{"compound": "monoclinic K3NaN4I2", "space_group": "Cm", "method": "DFT-r2SCAN", "I-site bond length averaged over the 6 nearest neighbours [Å]": 3.386}
{"compound": "Rb4HIBr2", "space_group": "P2/m", "method": "DFT-r2SCAN", "I-site bond length averaged over the 6 nearest neighbours [Å]": 3.551}